Calculated properties

Calculations on Pd$_2$AuZn [#225] with r2SCAN yield a nearest-neighbour bond length d(Pd–Au) of 2.71 angstrom and a nearest-neighbour bond length d(Pd–Zn) of 2.71 angstrom.
With r2SCAN, we obtain for Cs3HSe2O8 [C2/m] a nearest-neighbour bond length d(H–O) of 1.22 angstrom, a nearest-neighbour bond length d(Se–O) of 1.63 angstrom and a nearest-neighbour bond length d(Cs–O) of 3.10 angstrom.
Calculations on Ge$_3$As$_4$ [#215] with r2SCAN yield a nearest-neighbour bond length d(Ge–As) of 2.47 angstrom.
Calculations on Nb$_3$CrRu$_2$ [#65] with r2SCAN yield a nearest-neighbour bond length d(Nb–Cr) of 2.65 angstrom and a nearest-neighbour bond length d(Nb–Ru) of 2.69 angstrom.
Calculations on Na4Fe2(PO4)3 [R-3c] with r2SCAN+U yield a nearest-neighbour bond length d(P–O) of 1.54 angstrom, a nearest-neighbour bond length d(Fe–O) of 2.01 angstrom and a nearest-neighbour bond length d(Na–O) of 2.38 angstrom.
With r2SCAN+U, we obtain for LiInWF$_6$ [#15] a nearest-neighbour bond length d(W–F) of 1.95 angstrom, a nearest-neighbour bond length d(Li–F) of 1.97 angstrom and a nearest-neighbour bond length d(In–F) of 2.67 angstrom.
With r2SCAN+rVV10, we obtain for CsRbHfTe3 [C2/c] a nearest-neighbour bond length d(Hf–Te) of 2.73 angstrom, a nearest-neighbour bond length d(Rb–Te) of 3.44 angstrom and a nearest-neighbour bond length d(Cs–Te) of 3.88 angstrom.
Calculations on HfZrMnCo [#99] with r2SCAN yield a nearest-neighbour bond length d(Hf–Co) of 2.72 angstrom, a nearest-neighbour bond length d(Zr–Co) of 2.81 angstrom and a nearest-neighbour bond length d(Hf–Mn) of 2.84 angstrom.
With r2SCAN+rVV10, we obtain for K$_2$PdBr$_2$Cl$_4$ [#139] a nearest-neighbour bond length d(Pd–Cl) of 2.33 angstrom, a nearest-neighbour bond length d(Pd–Br) of 2.47 angstrom and a nearest-neighbour bond length d(K–Br) of 3.48 angstrom.
Calculations on Pt$_7$InGe$_2$Bi$_2$ [#139] with r2SCAN yield a nearest-neighbour bond length d(Pt–Ge) of 2.43 angstrom, a nearest-neighbour bond length d(Pt–In) of 2.79 angstrom and a nearest-neighbour bond length d(Pt–Bi) of 2.83 angstrom.
With r2SCAN+U, we obtain for Sr$_2$Fe$_2$O$_5$ [#55] a nearest-neighbour bond length d(Fe–O) of 1.89 angstrom and a nearest-neighbour bond length d(Sr–O) of 2.55 angstrom.
Calculations on K$_2$BaThO$_4$ [#10] with r2SCAN yield a nearest-neighbour bond length d(Th–O) of 2.27 angstrom, a nearest-neighbour bond length d(Ba–O) of 2.65 angstrom and a nearest-neighbour bond length d(K–O) of 2.78 angstrom.
Calculations on Zr$_8$Bi [#139] with r2SCAN yield a first-neighbor distance r(Zr–Zr) of 3.12 angstrom and a nearest-neighbour bond length d(Zr–Bi) of 3.20 angstrom.
With r2SCAN, we obtain for ErNiIn [#189] a nearest-neighbour bond length d(Ni–In) of 2.64 angstrom and a nearest-neighbour bond length d(Er–Ni) of 2.90 angstrom.
With r2SCAN, we obtain for Ti$_{10}$In$_3$Sb$_3$ [#189] a first-neighbor distance r(Ti–Ti) of 2.70 angstrom, a nearest-neighbour bond length d(Ti–In) of 2.75 angstrom and a nearest-neighbour bond length d(Ti–Sb) of 2.75 angstrom.
Calculations on sanguite (KCuCl$_3$) with r2SCAN yield a nearest-neighbour bond length d(Cu–Cl) of 2.25 angstrom and a nearest-neighbour bond length d(K–Cl) of 3.10 angstrom.
With r2SCAN+rVV10, we obtain for PmPdSb [#216] a nearest-neighbour bond length d(Pd–Sb) of 2.88 angstrom and a nearest-neighbour bond length d(Pm–Pd) of 2.88 angstrom.
With r2SCAN, we obtain for Ba4CuIr2O9 [P1] a nearest-neighbour bond length d(Ir–O) of 1.94 angstrom, a nearest-neighbour bond length d(Cu–O) of 1.99 angstrom and a nearest-neighbour bond length d(Ba–O) of 2.53 angstrom.
With r2SCAN+U, we obtain for Cs3Ag2CuF9 [C2/m] a nearest-neighbour bond length d(Cu–F) of 1.94 angstrom, a nearest-neighbour bond length d(Ag–F) of 2.13 angstrom and a nearest-neighbour bond length d(Cs–F) of 3.01 angstrom.
With r2SCAN, we obtain for CaLaPt$_2$Si$_2$ [#164] a nearest-neighbour bond length d(Pt–Si) of 2.39 angstrom, a nearest-neighbour bond length d(Ca–Pt) of 3.21 angstrom and a nearest-neighbour bond length d(La–Si) of 3.27 angstrom.
With r2SCAN, we obtain for the La-Mg-Pd-Zn compound LaMgPdZn2 [Imm2] a nearest-neighbour bond length d(Pd–Zn) of 2.61 angstrom, a first-neighbor distance r(Zn–Zn) of 2.67 angstrom, a nearest-neighbour bond length d(Mg–Pd) of 2.69 angstrom and a nearest-neighbour bond length d(La–Pd) of 3.14 angstrom.
With r2SCAN+U, we obtain for Ac$_3$CuMn$_2$O$_9$ [#164] a nearest-neighbour bond length d(Mn–O) of 1.89 angstrom, a nearest-neighbour bond length d(Cu–O) of 2.05 angstrom and a nearest-neighbour bond length d(Ac–O) of 2.77 angstrom.
Calculations on C$_{15}$H$_{16}$Cl$_4$S$_2$Sn [#15] with r2SCAN+rVV10 yield a nearest-neighbour bond length d(C–H) of 1.08 angstrom, a first-neighbor distance r(C–C) of 1.39 angstrom, a nearest-neighbour bond length d(C–S) of 1.77 angstrom and a nearest-neighbour bond length d(Sn–Cl) of 2.41 angstrom.
With r2SCAN, we obtain for Ba$_2$Ag$_4$ZnGa$_3$ [#115] a nearest-neighbour bond length d(Ag–Ga) of 2.67 angstrom, a nearest-neighbour bond length d(Ag–Zn) of 2.70 angstrom and a nearest-neighbour bond length d(Ba–Zn) of 3.49 angstrom.
Calculations on LaYNiRh [#38] with r2SCAN yield a nearest-neighbour bond length d(Ni–Rh) of 2.71 angstrom, a nearest-neighbour bond length d(Y–Rh) of 2.91 angstrom and a nearest-neighbour bond length d(La–Ni) of 2.94 angstrom.
Calculations on CaMgPdGa$_2$ [#44] with r2SCAN yield a nearest-neighbour bond length d(Pd–Ga) of 2.47 angstrom, a nearest-neighbour bond length d(Mg–Pd) of 2.59 angstrom and a nearest-neighbour bond length d(Ca–Ga) of 3.22 angstrom.
Calculations on Tl$_2$VBr$_4$ [#55] with r2SCAN+U+rVV10 yield a nearest-neighbour bond length d(V–Br) of 2.63 angstrom and a nearest-neighbour bond length d(Tl–Br) of 3.22 angstrom.
With r2SCAN+rVV10, we obtain for K$_3$CuP$_2$S$_7$ [#14] a nearest-neighbour bond length d(P–S) of 1.99 angstrom, a nearest-neighbour bond length d(Cu–S) of 2.19 angstrom and a nearest-neighbour bond length d(K–S) of 3.12 angstrom.
Calculations on NiTiTaO6 [P42nm] with r2SCAN+U yield a nearest-neighbour bond length d(Ni–O) of 1.92 angstrom, a nearest-neighbour bond length d(Ti–O) of 1.92 angstrom and a nearest-neighbour bond length d(Ta–O) of 1.94 angstrom.
Calculations on CuZn$_5$ [#8] with r2SCAN yield a first-neighbor distance r(Zn–Zn) of 2.58 angstrom and a nearest-neighbour bond length d(Cu–Zn) of 2.59 angstrom.
Calculations on ZnCo$_4$O$_8$ [#12] with r2SCAN+U yield a nearest-neighbour bond length d(Co–O) of 1.85 angstrom and a nearest-neighbour bond length d(Zn–O) of 2.11 angstrom.
With r2SCAN, we obtain for CoPt$_4$Cu [#123] a nearest-neighbour bond length d(Co–Pt) of 2.63 angstrom and a nearest-neighbour bond length d(Pt–Cu) of 2.64 angstrom.